HSE12s run on orthorhombic Zr3Mg in Pmmn finished: DOS within ~0.2 eV of E_F = 0.750 states/eV per atom